Computed values

r2SCAN run on PrMo6Se8 Chevrel phase finished: density = 7.06 g/cm³, energy above competing phases = -7 meV/atom, states at Fermi level = 0.56 per eV per atom
r2SCAN run on tetragonal BaFe10Ge5 (P4/m) finished: density = 7.20 g/cm³, energy above competing phases = 104 meV/atom, cohesive energy = 4.33 eV/atom, states at Fermi level = 0.59 per eV per atom
r2SCAN+rVV10 run on rhombohedral CsNb3O6 (R-3c) finished: density = 4.99 g/cm³, cohesive energy = 6.44 eV/atom
r2SCAN+rVV10 run on orthorhombic Nd2Se2S (Pnma) finished: density = 6.23 g/cm³, energy above competing phases = 3 meV/atom
r2SCAN run on cubic PdAl2 (Fm-3m) finished: density = 5.18 g/cm³, energy above competing phases = 39 meV/atom, cohesive energy = 4.39 eV/atom, states at Fermi level = 0.37 per eV per atom
r2SCAN run on MoIrPt2 (C2/m) finished: density = 18.90 g/cm³, energy above competing phases = 45 meV/atom, cohesive energy = 6.32 eV/atom, states at Fermi level = 0.58 per eV per atom
r2SCAN run on hexagonal ScZr3C3Sb (P6_3mc) finished: density = 6.38 g/cm³, cohesive energy = 6.77 eV/atom, states at Fermi level = 0.322 per eV per atom
r2SCAN run on Ru2TiGe (Fm-3m) finished: density = 9.73 g/cm³, energy above competing phases = -208 meV/atom, cohesive energy = 6.05 eV/atom
r2SCAN+rVV10 run on monoclinic Y5Ge4Se14 (C2/m) finished: density = 4.82 g/cm³, energy above competing phases = 80 meV/atom, cohesive energy = 4.54 eV/atom, states at Fermi level = 0.48 per eV per atom
r2SCAN+rVV10 run on tetragonal Pb2CdZnBr8 (I-4) finished: density = 5.63 g/cm³, energy above competing phases = 35 meV/atom, cohesive energy = 2.76 eV/atom
r2SCAN run on orthorhombic CaPbSb2O7 (Imma) finished: density = 6.86 g/cm³, energy above competing phases = 57 meV/atom, cohesive energy = 4.59 eV/atom, states at Fermi level = 0.10 per eV per atom
r2SCAN+rVV10 run on Mg11Al2O2(NH)2(CN2)9Cl2 (P-3m1) finished: density = 2.53 g/cm³, energy above competing phases = 35 meV/atom, cohesive energy = 5.35 eV/atom
r2SCAN run on orthorhombic Lu2CoRuGa2 (Pmc2_1) finished: density = 10.21 g/cm³, energy above competing phases = 30 meV/atom, cohesive energy = 4.76 eV/atom, states at Fermi level = 0.70 per eV per atom
r2SCAN+rVV10 run on monoclinic Ga3SnTe4 (C2/m) finished: density = 5.41 g/cm³, energy above competing phases = 33 meV/atom, cohesive energy = 3.17 eV/atom
r2SCAN+rVV10 run on monoclinic LiVO2(OH)2 (C2/c) finished: density = 2.93 g/cm³, energy above competing phases = 18 meV/atom, cohesive energy = 4.81 eV/atom
r2SCAN run on orthorhombic Be3WO4N4F4 (Pna2_1) finished: density = 3.21 g/cm³, energy above competing phases = 36 meV/atom, cohesive energy = 5.57 eV/atom
PBEsol run on orthorhombic Ni10In2Pb3Sn4Ge10 (Amm2) finished: density = 8.40 g/cm³, states at Fermi level = 0.42 per eV per atom
r2SCAN run on Y4Sc3S8 (I4/mmm) finished: density = 3.92 g/cm³, energy above competing phases = 26 meV/atom, cohesive energy = 5.73 eV/atom, states at Fermi level = 0.39 per eV per atom
r2SCAN+U run on Zn3V5O15 (P-1) finished: density = 3.84 g/cm³, energy above competing phases = 41 meV/atom
r2SCAN run on orthorhombic LaUPt2 (Pmmn) finished: density = 13.17 g/cm³, energy above competing phases = 5 meV/atom, cohesive energy = 6.24 eV/atom, states at Fermi level = 0.84 per eV per atom
r2SCAN+rVV10 run on NiGaF7 (P-1) finished: density = 4.42 g/cm³, energy above competing phases = 58 meV/atom, cohesive energy = 3.72 eV/atom
r2SCANh run on monoclinic Ba7CrNb16O48 (Pm) finished: density = 5.45 g/cm³, energy above competing phases = 26 meV/atom
r2SCAN run on monoclinic Gd2MgSiO6 (P2_1/c) finished: density = 7.30 g/cm³, energy above competing phases = 53 meV/atom, cohesive energy = 6.54 eV/atom
r2SCANh run on rhombohedral Ge23N32Te (R-3m) finished: density = 6.65 g/cm³